Computed values

crystal	symmetry	system	functional	density [g/cm³]	cohesive energy [eV/atom]	states at Fermi level [per eV per atom]
Fe4YGe2	Pnnm	spin polarisation off	r2SCAN meta-GGA	7.94	4.28	1.554